gaseous CrO2H(OiPr)⁻, doublet, anion of: hydrido(isopropoxo)dioxochromium
functional: ωB97X-D3(BJ)
max. bond angle O-Cr-O: 122 deg